Computed values

In4 N1 Sb3 (space group P$\bar{4}$3m) | PET-OMat-S (machine-learned potential) | ΔH$_f$: 0.1 eV atom⁻¹
Cl1 Ni2 P1 (space group P$\bar{4}$m2) | DFT (LDA) | ΔH$_f$: -0.3 eV atom⁻¹
barium bismuth niobium oxide (Ba$_2$BiNbO$_6$) (space group Amm2) | revTPSS (remark: doubtful: it includes the strain energy of another functional's geometry) | ΔH$_f$: -2.4 eV atom⁻¹
C6 Ge1 Si3 (space group Cm) | PBEsol+D3 (remark: doubtful: it includes the strain energy of another functional's geometry) | ΔH$_f$: 0.5 eV atom⁻¹
lead niobium tin oxide (Pb$_2$NbSnO$_6$) (space group P4/mmm) | MS2 (remark: doubtful: it includes the strain energy of another functional's geometry) | ΔH$_f$: -1.8 eV atom⁻¹
gallium indium nitride (Ga$_5$InN$_6$) (space group P$\bar{3}$m1) | DFT (LDA) | ΔH$_f$: -0.3 eV atom⁻¹
CdZnTiSe4 (space group I-4) | revPBE (remark: doubtful: it includes the strain energy of another functional's geometry) | ΔH$_f$: -0.7 eV atom⁻¹
indium lithium oxide (InLi$_3$O$_2$) (space group Cmme) | SCAN (remark: doubtful: it includes the strain energy of another functional's geometry) | ΔH$_f$: -1.4 eV atom⁻¹
TiNiSi4 (space group R-3m) | DFT-PBE (remark: doubtful: it includes the strain energy of another functional's geometry) | ΔH$_f$: -0.3 eV atom⁻¹
Li-In-Al compound Li$_2$InAl (space group Fm$\bar{3}$m) | DFT-PBE | ΔH$_f$: -0.2 eV atom⁻¹
gold silver bromide (AuAgBr$_2$) (space group R3m) | PET-MAD-S 1.6 (machine-learned potential) | ΔH$_f$: -0.2 eV atom⁻¹
Mg3Se2Te (space group P3m1) | DFT-PBEsol | ΔH$_f$: -1.1 eV atom⁻¹
zinc metatitanate (space group C2/m) | DFT-PBEsol (remark: doubtful: it includes the strain energy of another functional's geometry) | ΔH$_f$: -2.3 eV atom⁻¹; vs observed: ZnTiO3 (R-3): formation enthalpy = -309.1 kcal/mol (298 K)
strontium zirconium ruthenium oxide (Sr$_2$ZrRuO$_6$) (space group P4/mmm) | DFT-PBE (remark: doubtful: it includes the strain energy of another functional's geometry) | ΔH$_f$: -2.6 eV atom⁻¹
lutetium aluminum nitride (LuAlN$_2$) (space group I4$_1$/amd) | PET-OMat-S (machine-learned potential) | ΔH$_f$: -1.4 eV atom⁻¹
Fe3Ni2 (space group Immm) | WC (remark: doubtful: it includes the strain energy of another functional's geometry) | ΔH$_f$: 0.0 eV atom⁻¹
barium lead zirconium oxide (Ba$_4$PbZr$_5$O$_{15}$) (space group Cmmm) | DFT (LDA) (remark: doubtful: it includes the strain energy of another functional's geometry) | ΔH$_f$: -3.5 eV atom⁻¹
lithium nickel copper germanide (LiNi$_3$Cu$_3$Ge) (space group Amm2) | DFT-r2SCAN | ΔH$_f$: -0.1 eV atom⁻¹
Ge1 Sb2 Se4 (space group R$\bar{3}$m) | rev-vdW-DF2 | ΔH$_f$: -0.1 eV atom⁻¹
DyNd4Ni6Pb11 (space group Cmmm) | DFT-PBE | ΔH$_f$: -0.2 eV atom⁻¹
Ag2 Cl1 H1 (space group R$\bar{3}$m) | DFT-PBE | ΔH$_f$: 0.0 eV atom⁻¹
As1 Ca3 Cu3 P1 Sb1 (space group P$\bar{6}$) | MACE-MPA-0 (machine-learned potential) | ΔH$_f$: -0.6 eV atom⁻¹
lead cadmium telluride (PbCdTe$_2$) (space group P3m1) | PBE+D3 | ΔH$_f$: -0.4 eV atom⁻¹
strontium silver arsenide (SrAg$_2$As$_2$) (space group P4/nmm) | DFT-PBE (remark: doubtful: it includes the strain energy of another functional's geometry) | ΔH$_f$: -0.4 eV atom⁻¹
In4 S3 Se1 (space group Pm) | PET-MAD-S 1.6 (machine-learned potential) (remark: doubtful: it relaxed to a cell whose proportions differ from the given one's by over 8%) | ΔH$_f$: -0.7 eV atom⁻¹
lead germanide (PbGe$_7$) (space group Pmm2) | PET-MAD-S 1.6 (machine-learned potential) | ΔH$_f$: 0.1 eV atom⁻¹
magnesium aluminum tantalum oxide (Mg$_2$AlTaO$_6$) (space group Fm$\bar{3}$m) | DFT-PBEsol | ΔH$_f$: -2.6 eV atom⁻¹
ScBN2 (space group P4/mmm) | DFT-PBE | ΔH$_f$: 0.1 eV atom⁻¹
Al1 As3 In4 P2 (space group I$\bar{4}$m2) | DFT-PBEsol | ΔH$_f$: -0.2 eV atom⁻¹
Al1 B1 In2 P4 (space group Cm) | DFT-r2SCAN | ΔH$_f$: -0.2 eV atom⁻¹
MnP-type iron monoarsenide | MACE-MPA-0 (machine-learned potential) | ΔH$_f$: -0.2 eV atom⁻¹; vs observed: formation enthalpy = -43.51 kJ/mol (westerveldite, 298.15 K)
Bi1 Sb3 Se2 Te4 (space group Pm) | DFT-PBE (remark: doubtful: it includes the strain energy of another functional's geometry) | ΔH$_f$: -0.2 eV atom⁻¹